bare Mo(110) vs. a-Ta2O5 (4.7 OH/nm²), initial uptake of MoOF4 with no inhibitor, precursor at 10 Pa / transition-state theory on rev-vdW-DF2//r²SCAN+rVV10 (no better than guessing on published processes) (remark: this method missed its lab check on sticking probabilities; first steps on ideal surfaces, not a film's selectivity; one patch of a glass that a learned potential made; the slab has a lower form; this approach missed its lab check on selectivity; uptake on Mo(110) may be too high) / log10 of the uptake rate on Mo(110) over that on Ta2O5 (250 °C): 0.0 / log10 of the uptake rate on Mo(110) over that on Ta2O5 (400 °C): 0.0 / log10 of the uptake rate on Mo(110) over that on Ta2O5 (550 °C): 0.2